Calculated properties

Task: estimate the PBEsol result for LiSnNO [Pmmn, #59] (on the lattice of LiTiNO) (remark: doubtful).
Answer: directional harmonic mean hole mass ⟨1/mh*⟩⁻¹ 1.019 m₀

Q: What does mBEEF give for Li2SiSO6 [R3, #146]?
A: The directional harmonic mean hole mass ⟨1/mh*⟩⁻¹ is 3.474 m₀.

Task: estimate the r2SCAN+D4 result for C10H6F6N2O2 [P-1, #2] (at 2 GPa).
Answer: directional harmonic mean hole mass ⟨1/mh*⟩⁻¹ 3.353 m₀

Q: What does LDA give for CClN [I4mm] (remark: doubtful)?
A: The directional harmonic mean hole mass ⟨1/mh*⟩⁻¹ is 1.415 m₀.

Task: estimate the LDA result for Bi2S2Te [R3m].
Answer: directional harmonic mean hole mass ⟨1/mh*⟩⁻¹ 1.093 m₀

Task: estimate the GFN1-xTB (tight binding) result for SnPt3S8 [C2/m, #12].
Answer: directional harmonic mean hole mass ⟨1/mh*⟩⁻¹ 0.995 m₀

Q: What does rVV10 give for C38H52N2O2 [P-1, #2]?
A: The directional harmonic mean hole mass ⟨1/mh*⟩⁻¹ is 2.603 m₀.

Q: What does HSE06 give for Li3NbS3Se [R3m] (remark: doubtful)?
A: The directional harmonic mean hole mass ⟨1/mh*⟩⁻¹ is 2.028 m₀.